When neutral bismuth on the barium site in Ba4BiP (P4/mmm, No. 123) (supercell of 24 atoms) is calculated with HISS, the density of states within about 0.4 eV of the Fermi energy is 0.408 states/eV per atom.
We ran GGA-PBEsol on LaReIn5 (P4/mmm) and found that its density of states within about 0.4 eV of the Fermi energy is 0.606 states/eV per atom.
When a neutral gallium monovacancy (site 3 of 3) in Ga3BN2As2 (Cm, No. 8) (supercell of 32 atoms) is calculated with r2SCAN+D3(BJ), the density of states within about 0.4 eV of the Fermi energy is 0.112 states/eV per atom.
When neutral magnesium on the silver site (site 5 of 5) in Ba2MgAg7 (P-4m2, No. 115) (supercell of 30 atoms) is calculated with r²SCAN, the density of states within about 0.4 eV of the Fermi energy is 0.417 states/eV per atom.